r2SCAN+rVV10 shifted to the HSE06 gap gives C$_{12}$H$_{14}$N$_2$O$_2$S$_4$ [P2$_1$/c, monoclinic] a refractive index at 589 nm (along b) of 1.82, a refractive index at 589 nm (at 29° from a) of 1.89 and a refractive index at 589 nm (at 41° from c) of 4.30.